First-principles data

SrMg2Y(110) (space group P4/mmm), 5.6 Å thin film by DFT (LDA) => workfunction 3.29 eV
YRuRhSn (space group F-43m), (110) surface, 9.2 Å film by DFT-r2SCAN => workfunction 3.78 eV
AgCu2Al(001) (space group Pmmn), 14.0 Å thin film by vdW-DF-C09 => workfunction 4.29 eV
MgNi2As(010) (space group Cmcm), 14.4 Å thin film by mTASK => workfunction 3.27 eV